Computed values

Within r²SCAN+D3(BJ), rhombohedral tantalum diselenide (R-3m) is found to have a formation energy per atom of -0.91 eV per atom.
Zn7Se6Te (R3m) was studied in mBEEF (remark: doubtful: it includes the strain energy of another functional's geometry), where its formation energy per atom equals -0.69 eV per atom.
orthorhombic Hf2MoN2Ti (Amm2) was studied in PBEsol, where its formation energy per atom equals -1.17 eV per atom.
Zr2NbRh2 (Immm) was studied in PET-OMat-S (machine-learned potential), where its formation energy per atom equals -0.49 eV per atom.
Within r2SCAN, rhombohedral CoFe3Ir4Sr8 (R3m) is found to have a formation energy per atom of -0.15 eV per atom.
Within HSE06, Cd2Ta2O7 (C2/m) is found to have a formation energy per atom of -2.31 eV per atom.
orthorhombic CLa3P (Cmcm) was studied in r2SCAN, where its formation energy per atom equals -0.78 eV per atom.
Within MS-B86bl, hexagonal Al3CoY3Zn2 (P-62m) is found to have a formation energy per atom of -0.48 eV per atom.
Pt3AgSi6 (R-3m) was studied in r2SCAN, where its formation energy per atom equals -0.35 eV per atom.
Within MACE-MPA-0 (machine-learned potential), tetragonal IrMoNi3Rh3 (P-4m2) is found to have a formation energy per atom of -0.02 eV per atom.
HfZr2N (Cmmm) was studied in BLYP, where its formation energy per atom equals -0.99 eV per atom.
Within MS-PBEl, trigonal BaLi2P2Sr (P-3m1) is found to have a formation energy per atom of -1.02 eV per atom.
Within PET-MAD-S 1.6 (machine-learned potential), monoclinic N5Sb3 (C2/c) is found to have a formation energy per atom of 0.89 eV per atom.
Within SevenNet-l3i5 (machine-learned potential), tetragonal Ag3Ni2 (I4/mmm) is found to have a formation energy per atom of 0.11 eV per atom.
trigonal Pd12Sc3Ti (P-3m1) was studied in SevenNet-0 (machine-learned potential), where its formation energy per atom equals -0.82 eV per atom.
monoclinic Au4Zn3Zr2 (C2/m) was studied in vdW-DF3-opt1 (remark: doubtful: it includes the strain energy of another functional's geometry), where its formation energy per atom equals -0.40 eV per atom.
cubic BaCaO6ScTi (F-43m) was studied in PBEsol, where its formation energy per atom equals -3.02 eV per atom.
Within RPA@r²SCAN, cubic AsBaO3 (Fm-3m) is found to have a formation energy per atom of -2.09 eV per atom.
monoclinic BiO2TeY (P21/m) was studied in optPBE-vdW, where its formation energy per atom equals -2.07 eV per atom.
Within PBEsol, tetragonal Co4Mn3Pd (P-4m2) (remark: doubtful) is found to have a formation energy per atom of 0.03 eV per atom.
Within PBEsol, triclinic BiSbSn2Te5 (P1) (P1 order with 67% unlike pairs) is found to have a formation energy per atom of -0.18 eV per atom.
hexagonal Li6SrZn4 (P-6m2) was studied in r2SCAN, where its formation energy per atom equals -0.10 eV per atom.
Within WC, In2Al4N5P (P3m1) (remark: doubtful: it includes the strain energy of another functional's geometry) is found to have a formation energy per atom of -0.72 eV per atom.
Within MACE-MPA-0 (machine-learned potential), monoclinic CdCs4Si2Zn (C2/m) is found to have a formation energy per atom of 0.04 eV per atom.
monoclinic AlGaInTe3 (Cm) was studied in r2SCAN (remark: doubtful: it includes the strain energy of another functional's geometry), where its formation energy per atom equals -0.46 eV per atom.
TiPtSe4 (P2/m) was studied in r²SCAN+D3(BJ), where its formation energy per atom equals -0.80 eV per atom.
Within PBEsol, Hf4MoC2N3 (I4mm) is found to have a formation energy per atom of -1.32 eV per atom.
tetragonal GePtSiZr2 (I4/m) was studied in r²SCAN+SOC, where its formation energy per atom equals -0.98 eV per atom.
Within PBEsol, monoclinic As4BeGeMgPb (C2) is found to have a formation energy per atom of -0.09 eV per atom.
Within r2SCAN, TaV2C2 (Cmc21) is found to have a formation energy per atom of -0.59 eV per atom.
tetragonal AgBi4Ni (P4/mmm) was studied in SevenNet-l3i5 (machine-learned potential), where its formation energy per atom equals 0.03 eV per atom.
Within SG4, monoclinic Ag8In2Sb (C2/m) (remark: doubtful: it includes the strain energy of another functional's geometry) is found to have a formation energy per atom of 0.06 eV per atom.